DFT results

[r²SCAN on r²SCAN+rVV10 geometries] a free-standing (-111) film of 6 cation layers cut from monoclinic (P21/c) Hf0.5Zr0.5O2, Hf and Zr in alternate planes, bare, doped with 1 Ta for Hf and 1 N for O per 44 Å² cell, dopants in the second cation layer (remark: not checked against measurements): solution energy (taking up monoclinic TaON and giving off monoclinic HfO2) = 0.285 eV per Ta, change on doping in the vacuum-level step (face near the dopants minus far face) = 0.10 eV